Simulation summary

* amorphous HfO2 with 6.7 OH per nm², reaction O-H* + Ru(tmm)(CO)3 → O-Ru(CO)3(tmm·H)* (Ru(tmm)(CO)3 = tricarbonyl(trimethylenemethane)ruthenium) at a full inhibitor layer of trimethoxy(propyl)silane (bound by Si(nPr)(OMe)3 + H* → SiC5H13O2* + CH4O; 2.5 per nm²), less one molecule per cell,, 1.19 nm² cell: ωB97M-V//r2SCAN+rVV10 (remark: not checked against measurements; one patch of a glass that a learned potential made) transition-state energy (relative to the separated reactants) 1.05 eV, activation barrier (from the adsorbed state) 1.78 eV, shift of the transition-state energy by the inhibitor (inhibited less uninhibited surface, each at its best site) 0.49 eV
* magnesium-doped tetragonal HfO2 (space group P42/nmc) with Mg on 9.38% of its cation sites and compensating vacancies on 4.69% of its O sites, fully relaxed, single Hf29Mg3O61 SQS: r²SCAN (remark: the same calculation in r2SCAN+rVV10 missed its lab check; the tetragonal cell is distorted, and is tetragonal only on average; nearer to cubic than to tetragonal) energy relative to the polar Pca21 phase -21.5 meV per formula unit
* the gas-phase reaction Al(N(CH3)2)(C2H5)2 → Al(N(CH3)2)(C2H5)(CH2) + CH3: a collision-limit estimate on PBE0-D3(BJ) with Lindemann falloff (remark: not checked against measurements) log10 of an upper bound on the rate constant in s⁻¹ (300 °C, in 100 Pa of N2) -11.8
* ordered Hf0.5Zr0.5O2 (Pc, #7), complex formed by a native O interstitial and a native O interstitial, polar orthorhombic phase, Hf and Zr in alternate (001) planes, charge +1, spin 1/2, about C1 symmetry, nucleus: O with 1 O at 1.32 Å, 1 Zr at 2.18 Å and 1 Hf at 2.19 Å, part of the defect and with the most spin: HSE (remark: this charge is never the stable one) isotropic ¹⁷O hyperfine coupling a -47.6 MHz, axial ¹⁷O hyperfine coupling b (A∥ = a + 2b) -94.2 MHz, net spin on the atom (in its Voronoi cell) 0.519 electrons, net s spin on the atom (in its PAW sphere) 0.009 electrons, net p spin on the atom (in its PAW sphere) 0.451 electrons
* amorphous In-Ga oxide (In:Ga = 1:1), O atom (bonded to 2 In and 1 Ga; 3.07 Å from the defect) at interstitial H (charge -1; as H on metal; nearest metals In at 1.8 Å, Ga at 2.7 Å, In at 2.8 Å, Ga at 2.9 Å and Ga at 3.1 Å): LAK on r2SCAN geometries (remark: such values missed their lab check; a learned potential made the glass; usually not the lowest form at this charge) quadrupole coupling C_Q of ¹⁷O 5.07 MHz
* H loss from SiH2Cl2* to give SiHCl2* and H* on the Si-terminated (111) facet of CoSi2 already carrying 16.1 Si adatoms per nm², A = 1.12 nm²: RPBE//rev-vdW-DF2 (remark: the clean surface's value is doubtful; it binds differently on the clean surface) energy of the transition state less that on the clean surface, both relative to the gas 0.39 eV
* unmodified silver (111), ordered monolayer of the phosphonic acid C4H11O3P (R-PO(OH)2 → RPO3H* + ½ H2, R = butyl), packing density 3.97 molecules/nm², 2 per supercell: rev-vdW-DF2 (remark: this kind of calculation missed its lab check) monolayer thickness (from the uncoated surface's top atom to the molecules', not counting H) 7.0 Å
* tetragonal (P42/nmc) Hf0.5Zr0.5O2 with Y on 6.25% of the cation sites, Ga on 6.25% of the cation sites and compensating vacancies on 3.12% of the O sites, stress-free, one quasi-random Hf14Zr14Y2Ga2O62 cell: HSE (remark: not checked against measurements; the tetragonal cell is distorted, and is tetragonal only on average; the cell is held, and may deform if free) mean optical permittivity 4.45
* O adatom on a freestanding 1T-phase ZrSe2 monolayer: HSE (remark: the same atoms are lower as another defect; a carrier spreads over the cell; such sites, shapes and spins missed their lab check) net spin moment (charge +1) 1 μB, distance from the O atom to its nearest neighbour, Se (charge +1) 1.99 Å, Bader charge of the O atom (charge +1) -1.16 e, net spin moment (charge -1) 1 μB, distance from the O atom to its nearest neighbour, Zr (charge -1) 1.75 Å, height of the O atom above the sheet's outer atomic plane (charge -1) 1.18 Å
* amorphous Ga-Zn mixed oxide with a molar Ga-to-Zn ratio of 2:1, O atom (bonded to 2 Ga and 1 Zn; 3.78 Å from the defect) at an O vacancy holding one H (charge -1; as H on metal; the missing O was bonded to 3 Ga; nearest metals Ga at 1.4 Å, Ga at 1.6 Å, Ga at 2.2 Å, Ga at 3.4 Å and Zn at 3.4 Å): r²SCAN (remark: such values missed their lab check; a learned potential made the glass; metals trap two of the electrons, and in HSE06 such forms are almost never as stable as charge +1) quadrupole coupling C_Q of ¹⁷O 5.10 MHz, field-gradient asymmetry η 0.66
* amorphous 1:4:1 indium-gallium-zinc oxide, Ga atom (with a share of the trapped electrons; neighbours O at 1.85, 1.85 and 1.97 Å; nearest metal Ga at 2.51 Å; 1.62 Å from the defect) at an O vacancy (charge 0; the missing O was bonded to 3 Ga; nearest metals Ga at 1.4 Å, Ga at 1.6 Å, Ga at 2.1 Å, Ga at 2.8 Å and Ga at 3.4 Å): LAK on r2SCAN geometries (remark: such values missed their lab check; a learned potential made the glass) quadrupole coupling C_Q of ⁷¹Ga 26.5 MHz, field-gradient asymmetry η 0.74
* NH2/NH3-terminated AlN(0001), with NH2 on 3/4 and NH3 on 1/4 of the topmost Al atoms, reaction N-H* + Ru(dmbd)(CO)3 → N-Ru(CO)3(dmbd·H)* (Ru(dmbd)(CO)3 = tricarbonyl(2,3-dimethylbutadiene)ruthenium), supercell area of 1.00 nm²: optB88-vdW//r2SCAN+rVV10 (remark: not checked against measurements; includes a surface proton's move; the polar slab has an unscreened field) reaction energy (from the separated reactants to the adsorbed products) 1.59 eV
* free pair of neutral nitrogen and calcium atoms, lowest electronic state found, relative to the separated-atom limit: scalar-relativistic CCSD(T) (remark: not checked against measurements) interaction energy (0.35 Å apart) 923.0 eV, interaction energy (0.4 Å apart) 670.0 eV, interaction energy (0.45 Å apart) 503.1 eV, interaction energy (0.6 Å apart) 221.2 eV, interaction energy (0.7 Å apart) 124.5 eV, interaction energy (0.8 Å apart) 70.58 eV
* CaIn4Rh (Pmma, #51), relaxed using the r2SCAN functional, b the shortest axis and a the longest: LAK product ρλ of resistivity and mean free path (constant mean free path, along a) 40.0 ×10⁻¹⁶ Ω m², product ρλ of resistivity and mean free path (constant mean free path, along b) 20.2 ×10⁻¹⁶ Ω m², product ρλ of resistivity and mean free path (constant mean free path, along c) 35.5 ×10⁻¹⁶ Ω m², product ρλ of resistivity and mean free path (constant mean free path, from the conductivity's mean over directions) 29.2 ×10⁻¹⁶ Ω m²
* m-Hf0.75Zr0.25O2 (space group P21/c) with uncompensated oxygen vacancies at 4.69% of oxygen sites, fully relaxed, single Hf24Zr8O61 SQS: r2SCAN+rVV10 monoclinic angle 99.0 degrees, volume per cation site 34.21 Å³
* sapphire (Al2O3), complex formed by C at the O position and Ga at the Al position, C1 geometry, q = +2: HSE06 at r2SCAN's lattice mean distance from C to 2 O neighbours (for the defect's C) 1.511 Å